BEEF-vdW gives a substitutional Cd impurity at the Li site (Cd_Li) in TiCu3LiTe4 [P-43m] (1/4 substitution) a net spin magnetisation per cell of 0.998 Bohr magnetons and a highest spin moment of any atom of 0.214 Bohr magnetons.

PET-OMat-S (machine-learned potential) gives TiZr3N [C2/m] a heat of formation of -0.7 eV atom⁻¹.